Simulation summary

compound; space group; system; functional; remark; cell spin magnetic moment [Bohr magnetons]; largest local spin magnetic moment μ_spin [Bohr magnetons]
ordered WS0.5Se1.5; P3m1, No. 156; neutral vacant W site (next to 3 S and 3 Se), 24 atoms per supercell; PBE; doubtful; 0.376; 0.085